First-principles data

amorphous InGaZnO4, Zn atom (bonded to 4 O; 3.21 Å from the defect) at an O vacancy holding one H (charge -1; as H on metal; the missing O was bonded to 3 In and 1 Zn; nearest metals Zn at 1.5 Å, Zn at 1.7 Å, Zn at 1.8 Å, Zn at 2.4 Å and Zn at 3.2 Å) / LAK on r²SCAN geometries (remark: such values missed their lab check; a learned potential made the glass; metals trap two of the electrons, and in HSE06 such forms are almost never as stable as charge +1; includes a lasting rearrangement of the glass) / quadrupole coupling C_Q of ⁶⁷Zn 21.5 MHz